Cs₂Rb₃Na₂Ag₈V₅O₂₀ [I222, orthorhombic] / r²SCAN+rVV10 / separation ΔE between the top valence band and the next lower band at the hole band edge 0.27 eV
Si16C15N [Pm] / r²SCAN / separation ΔE between the top valence band and the next lower band at the hole band edge 2.79 eV / closest approach in energy of the top valence band to the next lower band around the VBM 2.45 eV / abs(E_v↑ − E_v↓) 0.00 eV
SnGe₂O₆ [P4₂/mnm, tetragonal] / a calculation of effective masses (r²SCAN on HSE06's structure, without spin-orbit coupling) / separation ΔE between the top valence band and the next lower band at the hole band edge 0.80 eV
LiMg2AlV4O8 [C222] / r²SCAN+U / separation ΔE between the top valence band and the next lower band at the hole band edge 0.26 eV / closest approach in energy of the top valence band to the next lower band around the VBM 0.16 eV / abs(E_v↑ − E_v↓) 0.40 eV
BaSm₂O₄ [Pnma, orthorhombic] / a calculation of effective masses (r²SCAN on HSE06's structure, without spin-orbit coupling) / separation ΔE between the top valence band and the next lower band at the hole band edge 0.06 eV
BeGa₂₃Nb₅PO₄₈ [Cm, monoclinic] / r²SCAN / separation ΔE between the top valence band and the next lower band at the hole band edge 0.67 eV / closest approach in energy of the top valence band to the next lower band around the VBM 0.63 eV / abs(E_v↑ − E_v↓) 0.46 eV
Cs₃RbTlAl₃S₈ [C2, monoclinic] / r²SCAN / separation ΔE between the top valence band and the next lower band at the hole band edge 0.25 eV / closest approach in energy of the top valence band to the next lower band around the VBM 0.10 eV / abs(E_v↑ − E_v↓) 0.00 eV
BaCaHfO₄ [Cmcm, orthorhombic] / a calculation of effective masses (r²SCAN on HSE06's structure, without spin-orbit coupling) / separation ΔE between the top valence band and the next lower band at the hole band edge 0.08 eV
Pb2ThO4 [I4/mmm] / r²SCAN / separation ΔE between the top valence band and the next lower band at the hole band edge 1.11 eV
SrO2 [I4/mmm] / a calculation of effective masses (r²SCAN on HSE06's structure, without spin-orbit coupling) / separation ΔE between the top valence band and the next lower band at the hole band edge 0.00 eV
CsKAgNbS4 [C2/c] / r²SCAN / separation ΔE between the top valence band and the next lower band at the hole band edge 0.11 eV / closest approach in energy of the top valence band to the next lower band around the VBM 0.00 eV / abs(E_v↑ − E_v↓) 0.00 eV
bismuth orthogermanate [I4̄3d, cubic] / a calculation of effective masses (r²SCAN on HSE06's structure, without spin-orbit coupling) / separation ΔE between the top valence band and the next lower band at the hole band edge 0.00 eV
Li₅AlTe₄ [Pmmn, orthorhombic] / r²SCAN / separation ΔE between the top valence band and the next lower band at the hole band edge 0.13 eV
LiZn₂BS₄ [I4̄, tetragonal] / a calculation of effective masses (r²SCAN on HSE06's structure, without spin-orbit coupling) / separation ΔE between the top valence band and the next lower band at the hole band edge 0.00 eV
SrNdGaO₄ [Cmcm, orthorhombic] / r²SCAN / separation ΔE between the top valence band and the next lower band at the hole band edge 0.02 eV
LiAlSi₂N₄ [Pc, monoclinic] / a calculation of effective masses (r²SCAN on HSE06's structure, without spin-orbit coupling) / separation ΔE between the top valence band and the next lower band at the hole band edge 0.08 eV
In₂(CN₂)₃ [R3̄c, rhombohedral] / a calculation of effective masses (r²SCAN on HSE06's structure, without spin-orbit coupling) / separation ΔE between the top valence band and the next lower band at the hole band edge 0.11 eV
Pb₄B₆O₁₃ [I4̄3m, cubic] / a calculation of effective masses (r²SCAN on HSE06's structure, without spin-orbit coupling) / separation ΔE between the top valence band and the next lower band at the hole band edge 0.01 eV
Be2Si3CN4 [P21] / a calculation of effective masses (r²SCAN on HSE06's structure, without spin-orbit coupling) / separation ΔE between the top valence band and the next lower band at the hole band edge 0.20 eV
Mg11CdZn12O24 [Pm] / r²SCAN+rVV10 / separation ΔE between the top valence band and the next lower band at the hole band edge 0.04 eV
Mg3BeS4 [I-42m] / a calculation of effective masses (r²SCAN on HSE06's structure, without spin-orbit coupling) / separation ΔE between the top valence band and the next lower band at the hole band edge 0.00 eV
LiSi3CN3 [Cmc21] / a calculation of effective masses (r²SCAN on HSE06's structure, without spin-orbit coupling) / separation ΔE between the top valence band and the next lower band at the hole band edge 0.07 eV
Li2InBS4 [Pc] / a calculation of effective masses (r²SCAN on HSE06's structure, without spin-orbit coupling) / separation ΔE between the top valence band and the next lower band at the hole band edge 0.11 eV
Rb₂K₂Bi₂Si₂O₇(CO₃)₂ [C2, monoclinic] / r²SCAN / separation ΔE between the top valence band and the next lower band at the hole band edge 0.05 eV / closest approach in energy of the top valence band to the next lower band around the VBM 0.04 eV / abs(E_v↑ − E_v↓) 0.00 eV